the (10-10) ThRh2 surface (P63/mmc) (4.0 Å slab) was studied in MACE-MPA-0 (machine-learned potential), where its surface energy per unit area equals 1.41 J/m^2. 2H-SnS2 (P-3m1) was studied in MACE-MPA-0+D3(BJ) (machine-learned potential), where its formation energy from the elements equals -0.55 eV/atom. When it is measured, the formation enthalpy is -153.6 kJ/mol (hexagonal, 298.15 K). Substitutional P on the S site (P_S) (next to 3 Ta) in MoTaS2Se2 (P3m1) (1 out of 8) was studied in rev-vdW-DF2, where its near-Fermi-level density of states (DOS, window half-width ≈ 0.4 eV) equals 0.368 states/eV per atom. Within PBE+D3(BJ), a two-dimensional crystal of MgNSe3 (R-3) (1-layer) is found to have an ionization energy of 5.43 eV. Within PBE+D3(BJ), substitutional Sb on the Nb site (Sb_Nb) (next to 3 S and 3 Se) in Nb2Mo2SSe7 (P3m1) (25% Sb-doped) is found to have a length of lattice vector a of 3.353 Å, a unit-cell parameter c of 25.31 Å, an average nearest-neighbor distance at the 6-coordinate dopant site of 2.713 Å and a relative change in volume per atom of 2.118 %. Ag4BrCl3 (Pm-3m) was studied in GFN1-xTB (tight binding), where its volume per atom equals 22.6 Å³ per atom. Within SevenNet-0 (machine-learned potential), Sc2Pt3Si2 (Pbam) is found to have a formation energy from the elements of -1.20 eV/atom. Within MACE-MPA-0 (machine-learned potential), a neutral Hg-site vacancy (V_Hg) (site 5 of 6) in Hg6Se5Te (P3m1) (relative to the pure elements, supercell of 36 atoms) is found to have a formation energy of 1.27 eV.